{"formula": "pristine NiSi(010) in the Pnma setting with b as the smallest lattice parameter", "case": "C atom (in CH3; bonded to 3 H, and to Si of the surface; 1.5 Å above the adsorbate-free surface's top heavy atom) of reacted GaMe3 (split into CH3Ga (on Ni and Si) and 2 × CH3 (on Si)), coverage 0.89 per nm²", "xc": "PBEsol ΔSCF on r2SCAN+rVV10 geometries", "remark": "its lab check passed, but had no case like this; the thin slab distorts; the surface is metastable, as it has a lower form; other products may be lower", "core-level C 1s binding energy (from the Fermi level, calibrated to one measured line) [eV]": 283.75}